Task: estimate the r2SCAN result for LiTiSe$_{2}$ (space group R$\bar{3}$m, #166).
Answer: mass density 4.678 g/cm³, avg. NN distance r$_{NN}$ 2.641 angstrom, cell length a 3.694 angstrom, c 19.17 angstrom and mean distance d$_{avg}$ of the 6 nearest atoms from the Ti site 2.617 angstrom

Q: What does PBEsol give for ScVFe$_{2}$C (space group P4/mmm, #123) (remark: doubtful)?
A: The volume per atom is 11.5 A^3/atom.